Simulation summary

ωB97M-V//PBE0-D3(BJ) run on gaseous [VMe4]2 (remark: spin-contaminated; a ground state's spin is unsure) finished: spin multiplicity of the lowest-energy spin state = 1
ωB97M-V//ωB97X-D3(BJ) run on gaseous IrCl⁺, cation of: iridium monochloride finished: ground-state 2S + 1 value = 4
ωB97M-V//ωB97X-D3(BJ) run on gaseous Rh(Me-amd)2⁻, anion of: bis(N,N'-dimethylacetamidinato)rhodium finished: ground-state 2S + 1 value = 1
ωB97M-V//ωB97X-D3(BJ) run on gaseous HfMe(NMe2), name: (dimethylamido)(methyl)hafnium (remark: the spin-orbit correction may lower a closed shell slightly too much) finished: ground-state 2S + 1 value = 1
ωB97M-V//ωB97X-D3(BJ) run on gaseous Te(CF3)⁺, cation of: (trifluoromethyl)tellurium finished: ground-state 2S + 1 value = 3
ωB97M-V//ωB97X-D3(BJ) run on gaseous AlMe(AsH3), name: (arsine)(methyl)aluminium finished: ground-state 2S + 1 value = 1
ωB97M-V//ωB97X-D3(BJ) run on gaseous SeCl3⁻, anion of: selenium trichloride finished: ground-state 2S + 1 value = 1
ωB97M-V//ωB97X-D3(BJ) run on gaseous MgCl⁻, anion of: magnesium monochloride finished: ground-state 2S + 1 value = 1
ωB97M-V//ωB97X-D3(BJ) run on gaseous RuF, name: ruthenium monofluoride finished: ground-state 2S + 1 value = 4
ωB97M-V//ωB97X-D3(BJ) run on gaseous NiHCl⁺, rearranged, cation of: chlorohydridonickel finished: ground-state 2S + 1 value = 2
ωB97M-V//ωB97X-D3(BJ) run on gaseous NiHI, name: hydridoiodonickel finished: ground-state 2S + 1 value = 3
ωB97M-V//ωB97X-D3(BJ) run on gaseous WHCl⁻, anion of: chlorohydridotungsten finished: ground-state 2S + 1 value = 6